Simulation summary

hydroxylated α-cristobalite SiO2(101) (single silanols, 4.9 OH/nm²), band of the O-H stretch of hydrogen-bonded OH bonded to Si (one mode per cell) at the reacting site before the step O-HfCl3* + MeOH → O-HfCl2(OMe)* + HCl (earlier: HfCl4 binds at O-H and loses Cl as HCl), 1.6 nm² surface cell
functional: DFT-PBEsol
remark: not checked against measurements; rough, from few k-points
per-cell infrared absorption intensity summed over x and y in the surface plane: 770 km/mol

β-Si3N4(0001) with 6.0 NH2 and 6.0 NH per nm², band of the skeletal bend at CH bonded to two C and Ru (mixed with the antisymmetric Ru-C stretch of CH bonded to two C and Ru; the lower in wavenumber of 2 such; 2 modes per cell) at the reacting site after the step N-H* + RuCp2 → N-Ru(C5H5)* + CpH, 1.5 nm² cell
functional: r²SCAN+rVV10
remark: not checked against measurements; the product may have lower forms
IR band intensity per simulation cell (electric field along the surface normal): 0.9 km/mol

amorphous InGaZnO4 surface model (OH coverage = 6.9 nm⁻²), band of the O-H stretch of OH bonded to Ga and In (one mode per cell) at the reacting site before the step O-H* + Si2Cl6 → O-Si(SiCl3)Cl2* + HCl (SiCl3 = trichlorosilyl), 1.2 nm² surface cell
functional: rev-vdW-DF2
remark: not checked against measurements; one small patch, and a learned potential made the glass
IR band intensity per simulation cell (electric field along the surface normal): 11 km/mol

otherwise H-passivated (110) surface of Si, band of the bend of SiH bonded to Ge and two Si (2 modes per cell) at the reacting site after the step SiH2Cl2(g) → SiH2Cl* + Cl* (at two bonded surface atoms (bare Si and bare Ge)), 1.3 nm² surface cell
functional: DFT-PBEsol
remark: not checked against measurements; the product may have lower forms
IR band intensity per simulation cell (electric field along the surface normal): 1.5 km/mol

hydroxyl-covered (0001) face of alpha-Al2O3 with 15.3 bridged OH groups/nm², band of the Al-O stretch of OH bonded to two Al (one mode per cell) at the reacting site after the step O-H* + SiMe3Cl → O-SiMe3* + HCl, 1.4 nm² surface cell
functional: DFT-PBEsol
remark: not checked against measurements; the product may have lower forms; less sure, as it couples to atoms that were held; rough, from few k-points
per-cell infrared absorption intensity summed over x and y in the surface plane: 270 km/mol

bare Ru(0001), band of the skeletal bend at Ru bonded to C and 9 Ru (mixed with the skeletal bend at CH2 bonded to C and three Ru; antisymmetric Ru-C stretch of CH2 bonded to C and three Ru; 2 modes per cell) at the reacting site after the step ZnEt* → Zn* + Et* (earlier: ZnEt2 dissociates at its bond to Et), 1.0 nm² cell
functional: rev-vdW-DF2
remark: not checked against measurements; the product may have lower forms
IR band intensity per simulation cell (electric field along the surface normal): 0.0 km/mol

bare AlN(10-10), band of the rock of CH3 bonded to N (the higher in wavenumber of 2 such; 4 modes per cell) at the reacting site after the step Hf(NMe2)4 → Hf(NMe2)3* + NMe2*, 0.9 nm² cell
functional: rev-vdW-DF2
remark: not checked against measurements; the product may have lower forms
IR band intensity per simulation cell (electric field along the surface normal): 31 km/mol

Ir(111) + 1/4 ML O (fcc hollows, 2×2), band of the C-H stretch of CH bonded to two C and Ru (5 modes per cell) at the reacting site after the step RuCp2 → Ru(C5H5)* + C5H5*, 1.0 nm² surface cell
functional: rev-vdW-DF2
remark: not checked against measurements; the product may have lower forms
IR band intensity per simulation cell (electric field along the surface normal): 1.5 km/mol

hydroxylated m-HfO2(001) surface at a bridging OH coverage of 7.6 nm⁻², band of the O-H stretch of OH bonded to two Hf (one mode per cell) at the reacting site before the step O-H* + O-HfCl3* → (O)2HfCl2* + HCl (earlier: HfCl4 binds at O-H and loses Cl as HCl; one surface proton had also moved), 1.1 nm² surface cell
functional: DFT-PBEsol
remark: not checked against measurements
IR band intensity per simulation cell (electric field along the surface normal): 30 km/mol

Si0.5Ge0.5(100) surface with OH on the dimer Si and H on the dimer Ge, in a zigzag pattern along each row, band of the O-H stretch of OH bonded to Si (3 modes per cell) at the reacting site before the step O-H* + HfCl4 → O-HfCl3* + HCl, 1.2 nm² surface cell
functional: r²SCAN+rVV10
remark: not checked against measurements; one random arrangement of the alloy
IR band intensity per simulation cell (electric field along the surface normal): 47 km/mol

bare bixbyite In2O3(111), band of the In-O stretch of O bonded to In and Mo (2 modes per cell) at the reacting site after the step MoO2Cl2 → MoO2Cl* + Cl*, 1.8 nm² surface cell
functional: rev-vdW-DF2
remark: not checked against measurements; other bonds also changed, which the equation doesn't show; the product may have lower forms; less sure, as it couples to atoms that were held
IR band intensity per simulation cell (electric field along the surface normal): 14 km/mol

bare monoclinic ZrO2(-111), band of the antisymmetric deformation of CH3 bonded to N (mixed with the umbrella of CH3 bonded to N; the higher in wavenumber of 2 such; 2 modes per cell) at the reacting site after the step SiMe3(NMe2) → SiMe3* + NMe2*, 1.3 nm² cell
functional: rev-vdW-DF2
remark: not checked against measurements; the product may have lower forms
IR band intensity per simulation cell (electric field along the surface normal): 5.3 km/mol